a (112)-oriented CaBe2Ge2-type BaPt2As2 surface was studied in r²SCAN, where its work function Φ equals 3.63 eV. The (10-10) surface of Hf5AgSn3 (P63/mcm) was studied in r²SCAN, where its work function Φ equals 4.24 eV. Within r2SCAN+U, monoclinic LiMo2(PO4)3 (C2) is found to have an atomic volume of 13.0 Å³/atom. The (312) surface of Hf3CuSi3 (C2/m) was studied in r²SCAN, where its γ_surf equals 2.04 J m⁻². triclinic InPO4·H2O (P-1) was studied in r2SCAN+rVV10, where its incompressibility equals 63 GPa. Within r²SCAN, the (211) surface of BaLaMgRuO6 (I-4) (remark: may be polar) is found to have a γ_surf of 1.40 J m⁻². rhombohedral ordered Hg0.5Zn0.5Te0.5S0.5 (R3m) was studied in AFQMC on cohesion (with the RPA's size correction), where its AFQMC cohesive energy equals 2.27 eV/atom and its relative correlation contribution to the cohesive energy equals 51 %. a (10-12)-oriented trigonal CoAs2O6 surface (P-31m) was studied in r²SCAN, where its γ_surf equals 0.84 J m⁻².